FePS₄ in P2₁/m; r2SCAN+rVV10; formation energy: -0.3 eV/atom
KBiCu₂O₄ in P4/mmm; r2SCAN+rVV10; bulk modulus B0: 99 GPa
Mn₂CuAl in Fm-3m; r2SCAN meta-GGA; calculated band gap Eg: 0.0 eV
MnVF₅ in C2/c; r2SCAN+U; V/N: 13 Å³/atom
K₂LiYBi₂ in Pmc2₁; r2SCAN+rVV10; mass per unit volume: 4.83 g/cm3; energy relative to competing phases: 45 meV atom⁻¹; energy of cohesion: 2.87 eV/atom
RbKLiAlF6 in F-43m; DFT (PBE); magnetic moment: 0.0 μ_B/atom
LuHfN in P4/nmm; r2SCAN meta-GGA; magnetic moment: 0.0 μ_B/atom
SrCrTeO₆ in P312; r2SCAN meta-GGA; mass per unit volume: 4.93 g/cm3; energy relative to competing phases: 13 meV atom⁻¹; energy of cohesion: 4.79 eV/atom
Li2GaBO4 in I-4; r2SCAN meta-GGA; formation energy: -2.4 eV/atom
TcO(SO₄)·H₂O in Cc; r2SCAN meta-GGA; V/N: 11 Å³/atom
Ti₃SbN in Cmcm; r2SCAN meta-GGA; V/N: 15 Å³/atom
Cs₂PtHg in Fm-3m; HSE06 hybrid DFT; calculated band gap Eg: 0.8 eV
Be₂B₂O₅ in Imm2; HSE06 hybrid DFT; calculated band gap Eg: 7.7 eV
Mn₃Ni₄Al in P4/mmm; r2SCAN meta-GGA; shear modulus: 73 GPa; Young modulus: 190 GPa
KTaH₆ in P-4m2, spin polarization neglected; DFT (PBE); formation energy: 0.0 eV/atom
chromium sesquisulfide in R3; r2SCAN meta-GGA; formation energy: -1.0 eV/atom [measured: Cr2S3 (phase not stated): formation enthalpy -432.3 kJ/mol (298.15 K)]
MgMnAl₂O₆ in R3; r2SCAN+U; energy relative to competing phases: 26 meV atom⁻¹
RaCa₂Bi₂ in Pnma; r2SCAN+rVV10; V/N: 42 Å³/atom
Y₂Ta₃C₅ in R-3m; DFT (PBE); formation energy: -0.5 eV/atom
lanthanum vanadate in P4/nbm, spin polarization neglected; DFT (PBE); calculated minimum direct band gap: 2.56 eV
Gd4IrAu3 in Im-3m; r2SCAN meta-GGA; magnetic moment: 0.0 μ_B/atom
Li2MgC in Fm-3m; r2SCAN meta-GGA; mass per unit volume: 2.09 g/cm3; energy of cohesion: 2.57 eV/atom; N(EF): 0.012 per eV per atom
LiMnGe in F-43m; r2SCAN meta-GGA; formation energy: -0.2 eV/atom
Mg₃Ru in Pm-3m; r2SCAN meta-GGA; magnetic moment: 0.4 μ_B/atom
Rb₃Sn₂HO₃ in P-3m1, start: HSE06; derived from G0W0@HSE06; G0W0 correction to the HSE06 band gap: 1.19 eV
BaYb₂NiO₅ in Immm; r2SCAN+U; calculated band gap Eg: 0.3 eV
InSiSe₃ in R-3; r2SCAN+rVV10; V/N: 25 Å³/atom
V₂F₉ in P1; r2SCAN+U; V/N: 13 Å³/atom
Eu2HF3 in P-62m; r2SCAN meta-GGA; formation energy: -3.2 eV/atom
chalcopyrite AgAlS2 in I-42d; HSE06 hybrid DFT; calculated minimum direct band gap: 3.18 eV [measured: band gap 3.13 eV (chalcopyrite)]
Mn₄AsCl₅ in C2/m; r2SCAN+U+rVV10; V/N: 22 Å³/atom
NbMnBe in Imma, double counting: fixed, kelvin: 600; PBEsol+DMFT at 600 K with a fixed double counting, paramagnetic; paramagnetic DMFT band gap: 0.0 eV; m*/m_band (DMFT): 1.4; DMFT electronic specific heat coefficient per formula unit: 8.6 mJ/(mol K²); largest long-time local moment (z component, paramagnetic DMFT): 0.5 μ_B; largest equal-time local moment along one axis in DMFT: 2.13 μ_B